## hydroxylated monoclinic HfO₂(001) surface (7.6 bridging OH/nm²), C atom (in C5HF6O2; bonded to O and 2 C; one of 2 alike) of reacted hexafluoroacetylacetone (enol) (split into C5HF6O2 (on Hf) and H (on O)), coverage 0.95 per nm²
r2SCAN+rVV10 results
remark: other products may be lower
carbon–oxygen bond length: 1.24 Å
minimum C–C bond length: 1.41 Å
length of the longest carbon–carbon bond: 1.54 Å
height relative to the topmost heavy atom of the surface before adsorption: 3.2 Å

## fluorinated ZnO(101̄0) surface of wurtzite, 11.9 F per nm², C atom (bonded to O and 2 C; one of 2 alike) of intact adsorbed acetylacetone (enol), coverage 0.75 per nm²
r2SCAN+rVV10 results
remark: the surface is metastable, as it has a lower form; at best metastable, as a reacted form is lower; a bond of the surface opens
carbon–oxygen bond length: 1.29 Å
minimum C–C bond length: 1.40 Å
length of the longest carbon–carbon bond: 1.49 Å
height relative to the topmost heavy atom of the surface before adsorption: 2.0 Å

## clean hexagonal La₂O₃(0001), C atom (bonded to O and 2 C) of intact adsorbed hexafluoroacetylacetone (enol), coverage 0.83 per nm²
r2SCAN+rVV10 results
carbon–oxygen bond length: 1.29 Å
minimum C–C bond length: 1.36 Å
length of the longest carbon–carbon bond: 1.53 Å
height relative to the topmost heavy atom of the surface before adsorption: 2.1 Å